ordered Na₀.₅Li₀.₅H (space group P4/mmm) by DFT-r2SCAN → ε∞ (isotropic average) 3.189
ordered Al₀.₂₅Ga₀.₇₅N (space group Pm-3m) by DFT-PBEsol (remark: doubtful) → ε∞ (isotropic average) 7.302
ordered In₀.₅Al₀.₅N (space group P3m1) by r²SCAN+D3(BJ) → ε∞ (isotropic average) 5.576, n_avg (long-wavelength limit, mean over directions) 2.361
ordered Sn₀.₂₅Ge₀.₂₅Si₀.₅O₂ (space group P-1) by DFT-PBEsol → ε∞ (isotropic average) 3.982, n_avg (long-wavelength limit, mean over directions) 1.996
K4Br3Cl (space group Im-3m) by DFT-PBEsol → ε∞ (isotropic average) 2.909, n_avg (long-wavelength limit, mean over directions) 1.706, birefringence (ne − no) 0.000
Li₈SO₃ (space group Pm-3m) by DFT-PBEsol → ε∞ (isotropic average) 3.342
ordered CdHf₀.₅Zr₀.₅O₃ (space group R3) by DFT-PBE → ε∞ (isotropic average) 4.884, n_avg (long-wavelength limit, mean over directions) 2.210, birefringence (ne − no) -0.080
scandium indium gallium oxide ScIn₂GaO₆ (space group R3) by DFT-PBE → ε∞ (isotropic average) 4.821, n_avg (long-wavelength limit, mean over directions) 2.196, birefringence (ne − no) -0.064
N-phase NaNbO₃ by DFT-PBEsol → ε∞ (isotropic average) 5.417, n_avg (long-wavelength limit, mean over directions) 2.328, birefringence (ne − no) -0.066
ordered AlAs₀.₅P₀.₅ (space group P-4m2) by DFT-PBE (remark: doubtful) → ε∞ (isotropic average) 8.831, n_avg (long-wavelength limit, mean over directions) 2.972
beryllium bromide BeBr₂ (space group Ibam) by DFT-PBEsol → ε∞ (isotropic average) 3.136, n_avg (long-wavelength limit, mean over directions) 1.771
Mg2ZnSi3N6 (space group Cm) by PBE+D3(BJ) → ε∞ (isotropic average) 5.102